Computed values

ABW-type AlCsSiO₄, under +1.2% shear between [010] and [001] / PBEsol / mean distance to the nearest neighbour 1.853 Å / shortest distance from Al to its first shell of neighbours 1.742 Å / longest distance from Al to its first shell of neighbours 1.772 Å
TaTiC₂ in P4/mmm, keeping the VTaC₂ lattice / PBEsol / mean distance to the nearest neighbour 2.149 Å / mean distance from the Ti site to its 6 nearest neighbours 2.154 Å
BiNaSe₂ in R3̄m, keeping the AgBiSe₂ lattice / PBEsol / mean distance to the nearest neighbour 2.867 Å / mean distance from the Na site to its 6 nearest neighbours 2.858 Å
AlSc₅N₆ in C2/m, +2.25% [100] uniaxial strain, lateral dimensions fixed / r2SCAN / mean distance to the nearest neighbour 2.204 Å / shortest distance from Sc to its first shell of neighbours 2.216 Å / longest distance from Sc to its first shell of neighbours 2.300 Å